With DFT (PBEsol), we obtain for tetragonal LiCuSc₂S₄ (I4̄2m) (on the lattice of LiCuSc2Se4) a calculated Eg^dir of 1.602 eV.